Computed values

Experimentally, SnTe (Fm-3m) has a longitudinal speed of sound of 3005 m/s, a transverse speed of sound of 1838 m/s and a Debye temperature of 132 K (cubic). LDA gives beta-tin telluride a polycrystalline longitudinal sound velocity of 3.774 km s⁻¹, an aggregate shear-wave velocity VS of 2.197 km s⁻¹ and a Debye temperature (elastic) of 231.8 K.
PBEsol predicts that As2 Ga5 P2 Sb1 [Imm2] has a polycrystalline longitudinal sound velocity of 5.054 km s⁻¹, an aggregate shear-wave velocity VS of 2.933 km s⁻¹ and a Debye temperature (elastic) of 342.4 K.
LDA predicts that CuAu-I ordered InGaAs2 [P-4m2] (remark: doubtful: the k-mesh, or the interpolation on it, may be too coarse) has a polycrystalline longitudinal sound velocity of 4.402 km s⁻¹, an aggregate shear-wave velocity VS of 2.386 km s⁻¹ and a Debye temperature (elastic) of 272.1 K.
PBEsol gives titanium orthosilicate [F-43m] a polycrystalline longitudinal sound velocity of 8.938 km s⁻¹, an aggregate shear-wave velocity VS of 3.695 km s⁻¹ and a Debye temperature (elastic) of 454.0 K.
In experiments on unstrained GaSb (zincblende, F-43m), the Debye temperature is 266 K (300 K). PBE predicts that gallium antimonide [F-43m] (lattice parameters set to InSb values) has a polycrystalline longitudinal sound velocity of 3.068 km s⁻¹, an aggregate shear-wave velocity VS of 2.139 km s⁻¹ and a Debye temperature (elastic) of 208.6 K.
LDA predicts that InAlSb2 [R3m] has a polycrystalline longitudinal sound velocity of 4.130 km s⁻¹, an aggregate shear-wave velocity VS of 2.277 km s⁻¹ and a Debye temperature (elastic) of 240.1 K.
PET-OMAD-S (machine-learned potential) predicts that beryllium selenide [F-43m] (lattice parameters set to BeS values) has a polycrystalline longitudinal sound velocity of 6.703 km s⁻¹, an aggregate shear-wave velocity VS of 3.438 km s⁻¹ and a Debye temperature (elastic) of 473.8 K.
As measured, AgBr (Fm-3m) has a longitudinal speed of sound of 2.9 km/s and a Debye temperature of 140 K (calorimetric). r2SCAN+D3(BJ)+SOC predicts that rock salt silver bromide [Fm-3m] (rock-salt (B1) input geometry) has a polycrystalline longitudinal sound velocity of 3.098 km s⁻¹, an aggregate shear-wave velocity VS of 1.272 km s⁻¹ and a Debye temperature (elastic) of 149.4 K.